Computed values

With r²SCAN+rVV10, we obtain for a film with its surfaces parallel to the (100) planes of ZrO2 (thickness ≈ 8 Å) an ionisation energy of 7.65 eV.

With MACE-MPA-0 (machine-learned potential), we obtain for LaScAlGaO6 (R3, no. 146) an enthalpy of formation of -3.08 eV/atom.

With r2SCAN, we obtain for Sc4InN5 (C2/m) an effective mass of electrons of 0.42 m_e.

Calculations on Mo on the Ti site (Mo_Ti) in TiNbCN (R3m, no. 160) (substitution level 1/7) with PBE yield a cell parameter a of 3.097 Å, a lattice parameter c of 15.22 Å, an average distance from the dopant site to its 6 nearest neighbors of 2.197 Å and a relative variation of the volume per atom of 0.403 %.

Calculations on the (100) surface of Ga5AsSb4 (I-4) (19.0 Å film) with PBEsol yield an EA of 4.12 eV.

With PBEsol, we obtain for a (110) slab of TiAu2 (I4/mmm, no. 139) (9.7 Å thick layer) a work function Φ of 4.78 eV.

Calculations on a 2D form of BiSbSeTe2 (R3m, no. 160) (1-layer slab) with HSE06@PBE yield a calculated band gap of 1.12 eV.

With PBE, we obtain for the (10-10) surface of delta′-NbN (P63/mmc) (5.1 Å film) (remark: doubtful: it includes the strain energy of another functional's geometry) a specific surface energy of 2.25 J m⁻².

With r2SCAN, we obtain for TiW (Pm-3m, no. 221) a cell parameter a of 3.169 Å.

With MS2, we obtain for a (10-11) slab of LaCu2 (P6/mmm, no. 191) (13.2 Å thick layer) an electronic DOS in a window of about ±0.2 eV centered on the Fermi energy of 0.740 states/eV per atom.

With LDA, we obtain for a neutral missing N atom (v_N) (site 1 of 2) in Zr4CN3 (Pmmm, no. 47) (relative to the pure elements, supercell of 32 atoms) (remark: doubtful: it includes the strain energy of another functional's geometry) an E_f of 3.86 eV.

With revPBE, we obtain for ZrSn2GeO8 (I-4, no. 82) a hole effective mass (harmonic mean over directions) of 2.939 m_e.